compound; space group; case; functional; remark; result
Cd2OS; P3m1; -; r²SCAN; -; calculated energy gap between occupied and unoccupied states 0.000 eV
Co8Au; I4/mmm; (001) surface, 5.3 Å film; GGA-PBEsol; -; surface energy 2.7 J m-2
Sc3AlO6; Cmc21; Cl substituting for O (site 2 of 4), 1 in 24; SOGGA11; -; "cell spin magnetic moment 1 μB; max. atomic spin moment ms 0.155 μB"
TiMoAl6; P4/mmm; neutral aluminum-on-molybdenum antisite (Al_Mo), vs. pure elements, 32 atoms/cell; r2SCAN+SOC; -; formation enthalpy 2.1 eV
Sc2Pt2Ga; -; slab cut parallel to the (100) plane, ca. 8 Å thick, in the ordered crystal's own setting, outermost Ga sites occupied by Sn; GGA-PBEsol; -; calculated band gap 0.0 eV
Pd8InAl2(1 0 0) surface; C2/m; slab thickness = 19.3 Å; GGA-PBEsol; -; electronic density of states near the Fermi level (within about 0.2 eV) 0.431 states/eV per atom
V3FeGaSe8; R3m; neutral Se vacancy (next to 1 Fe and 2 V), 26-atom cell; HSE; doubtful: the cells may differ in a second way, such as a distortion that only some of them made, so their differences needn't come from the stated change; "cell spin magnetic moment 14 μB; max. atomic spin moment ms 2.447 μB"
Mg2LaPt; Cmcm; magnesium-site indium (In_Mg), 1 out of 12; r2SCAN+SOC; -; electronic density of states near the Fermi level (within about 0.4 eV) 0.515 states/eV per atom
Ti2Se3; P2_1/m; -; GGA-PBEsol; -; lowest zone-center optical phonon frequency (negative if imaginary) 98.87 cm-1
Al4P3As; Pmm2; neutral Al vacancy (next to 4 P), 32-atom cell; rVV10; doubtful: the moment doesn't fit the electron count, so bands are partly filled on this k-mesh; "cell spin magnetic moment 2.898 μB; max. atomic spin moment ms 0.269 μB"
Mg2InN; R-3m; -; LDA; doubtful; electronic density of states near the Fermi level (within about 0.4 eV) 0.235 states/eV per atom
BaAuZnIn; R3m; -; r2SCAN+D3(BJ)-ATM; -; electronic density of states near the Fermi level (within about 0.4 eV) 0.617 states/eV per atom
KCO2H(1 0 0) surface; Cmcm; slab thickness = 11.7 Å; WC; -; E_vac − E_VBM 6.8 eV
MgScHfFe(1 1 0) surface; P4mm; slab thickness = 10.8 Å; HSE; -; calculated band gap 0.0 eV
Mg3Ir2RhIn3; P-62m; (10-10) surface, 19.9 Å film; LDA; -; electronic density of states near the Fermi level (within about 0.2 eV) 0.431 states/eV per atom
SrIrZn2; P63/mmc; (10-10) surface, 7.4 Å film; r2SCAN+D3(BJ); doubtful: it includes the strain energy of another functional's geometry; surface energy 1.3 J m-2